DFT results

Crystal; Space group; System; Functional; Total energy with respect to the P3m1 configuration with 13% unlike-atom pairs [meV/atom]
WSSe; P3m1; P3m1 chemical order, 33% hetero-pairs; PET-MAD-S 1.6+D3(BJ) (machine-learned potential); -2.206